With DFT (r2SCAN), we obtain for Au on Li's site in ferroelectric LiTaO3 [R3c] (remark: this charge state isn't settled) a closest gold–oxygen distance, charge state +2 of 2.15 Å and an Au dopant offset from the lattice site at q = +2 of 0.08 Å.